With r2SCAN, we obtain for LaRh in P63/mmc a formation energy of -0.5 eV atom⁻¹. In the lab, LaRh (Cmcm) shows a formation enthalpy of -113 kJ/mol (298 K, high temperature calorimetry).
Calculations on SrMgP2O7 in C2/c, #15 with r2SCAN+rVV10 yield a formation energy of -2.9 eV atom⁻¹.